DFT results

a-Si3N4 surface model with 4.3 NH2 sites and 4.3 NH sites per nm², etch step (*N)2(*NH)Si(NH2) + H2O(g) → (*N)2(*NH)Si(OH) + NH3(g) (H2O replacing NH2), at the Si that starts bonded to N at 1.71, N at 1.71, N at 1.81 and N at 1.85 Å, whose 1.71 Å bond breaks, 1.16 nm² cell by HSE06-D3(BJ)//r2SCAN+rVV10 (remark: not checked against measurements; one patch of a glass that a learned potential made; one site of one small amorphous model; the surface is metastable, as it has a lower form) => reactant adsorption energy (negative if bound) -0.69 eV
silicon-containing Σ = 3 (110) twist boundary in body-centred cubic W, substituting for W, 2.35 solute atoms per nm² by LAK + Landauer transport (remark: the same calculation in r2SCAN missed its lab check on pure metals' clean boundaries; the functionals differ widely on the added resistance; may not be converged) => segregation-induced change in GB specific resistance 0.020 fΩ m², areal resistance 2.08 fΩ m², mean reflection coefficient for electrons 59.3 %, areal Landauer conductance 0.2846 ×10¹⁵ S/m²
6-atom tin cluster adsorbed on the α-cristobalite SiO2(101) surface bearing 2.4 trimethylsiloxy and 2.4 OH groups per nm², unreacted with the surface by GGA-PBEsol (remark: the same calculation in r2SCAN+rVV10 missed its lab check; may include a change of the surface itself; the flat form isn't level) => E_upright/heaped − E_flat -1.60 eV
m-Hf0.5Zr0.5O2 (space group P21/c) with substitutional La at 6.25% and Gd at 6.25% of cation sites plus charge-compensating vacancies at 3.12% of O sites, stress-free, one quasi-random Hf14Zr14La2Gd2O62 cell by r2SCAN+rVV10 => ⟨ε^S⟩, static relative permittivity 19.6, minimum principal static dielectric constant (clamped, constant strain) 16.6, intermediate principal component of the static permittivity tensor (clamped) 20.6, largest principal static relative permittivity ε^S 21.5
a parallel bilayer of GaSe-type AlS midway between AbbA BccB and AbbA CaaC stacking, sites lettered from the bottom, anions in capitals by optB86b-vdW (remark: not checked against measurements) => E_rel (reference: AbbA BccB stacking) 12.20 meV per unit cell, vertical distance between the nearest atomic planes of adjacent layers 3.279 Å
monoclinic HfO2 (P2_1/c, #14), magnesium replacing hafnium paired with scandium replacing hafnium, charge 0, spin 1/2, about C1 symmetry by DD-PBE0 on HSE06 geometries => net spin magnetization summed over all Hf sites -0.01 electrons, net spin magnetization summed over all Mg sites 0.00 electrons, net spin magnetization summed over all O sites 1.01 electrons, net spin magnetization summed over all Sc sites 0.00 electrons
amorphous In-Zn-O with In:Zn = 1:5, H atom (neighbours Zn at 1.69 Å (which has 3 O), Zn at 1.76 Å (4 O); nearest O at 2.41 and 2.55 Å) at an O vacancy with one H 2.7 Å away (charge 0; as H on metal; the missing O was bonded to 1 In and 2 Zn; the metals nearest to the vacant site are In at 1.7 Å, Zn at 2.2 Å, Zn at 2.5 Å, Zn at 2.6 Å and Zn at 3.1 Å) by r²SCAN (remark: a learned potential made the glass; this form is never the stable one in HSE06) => s-orbital spin population in the atom's PAW sphere 0.020 electrons
reaction Si2H6* → SiH3SiH2* + H* on Si-terminated PtSi(011) (axes b < a < c) precovered with 3.8 CH3 per nm², 1.58 nm² cell by RPBE//rev-vdW-DF2 (remark: the reactant is unbound in this method, so this means little) => barrier height from the adsorbed reactant to the transition state 0.37 eV